Simulation summary

RuOsMg$_2$O$_8$ (#3)
functional: optB86b-vdW
remark: doubtful: it includes the strain energy of another functional's geometry
formation energy referenced to the P2/c phases of MgRuO$_4$ and MgOsO$_4$: -12.68 meV atom⁻¹